chalcopyrite CuInSe2 (space group I-42d) by hybrid DFT (HSE06) => calculated electronic band gap 0.84 eV [expt.: band gap = 1.04 eV (298 K)]
Al3InP4 (space group I-42m, tetragonal) by M08-HX => calculated electronic band gap 4.19 eV